r²SCAN predicts that an O atom (bonded to 1 In and 2 Zn; 1.66 Å from the defect) at an O vacancy (charge +2; the missing O was bonded to 1 In, 1 Ga and 1 Zn; nearest metals In at 1.7 Å, Zn at 2.1 Å, Zn at 3.0 Å, Ga at 3.1 Å and Ga at 3.4 Å) in amorphous-phase InGaZnO4 (remark: not checked against measurements; a learned potential made the glass; includes a lasting rearrangement of the glass; without the cell's charged background, about 0.2 eV higher per unit of positive charge; with the core hole its sign may differ) has an initial-state O 1s binding-energy shift (relative to its element's mean in the defect-free film) of -0.12 eV and an initial-state O 1s binding-energy shift (relative to the same atom without the defect) of 0.19 eV.